Calculations on SnSi2O6 in C2/c with G0W0 from r2SCAN yield a calculated G₀W₀ quasiparticle band gap of 6.77 eV. Calculations on alpha-quartz-type gallium orthoarsenate with G0W0 from r2SCAN yield a calculated G₀W₀ quasiparticle band gap of 6.63 eV. With G0W0 from r2SCAN, we obtain for TlLaI4 in C2/m a calculated G₀W₀ quasiparticle band gap of 3.59 eV. With G0W0 from r2SCAN, we obtain for TlPb2BrCl6 in P21/m a calculated G₀W₀ quasiparticle band gap of 3.36 eV. Calculations on germanium(II) oxide in Pnma with G0W0 from r2SCAN yield a calculated G₀W₀ quasiparticle band gap of 2.49 eV. With G0W0 from r2SCAN, we obtain for TiCl2F2 in I4/mmm a calculated G₀W₀ quasiparticle band gap of 3.75 eV. With G0W0 from r2SCAN, we obtain for Nb2O4BrCl in Pmn2_1 a calculated G₀W₀ quasiparticle band gap of 3.50 eV. With G0W0 from r2SCAN, we obtain for B2SeS in P-3m1 a calculated G₀W₀ quasiparticle band gap of 3.10 eV. With G0W0 from r2SCAN, we obtain for Ca2Ga2Se2S3 in P-3m1 a calculated G₀W₀ quasiparticle band gap of 2.38 eV. With G0W0 from r2SCAN, we obtain for Hg(NO3)2 in Ccce a calculated G₀W₀ quasiparticle band gap of 3.84 eV. Calculations on Rb2B9C2N7 in Amm2 (against: water) with G0W0 from r2SCAN yield a calculated G₀W₀ quasiparticle band gap of 2.72 eV. Calculations on α-zinc dichloride with G0W0 from r2SCAN yield a calculated G₀W₀ quasiparticle band gap of 6.81 eV.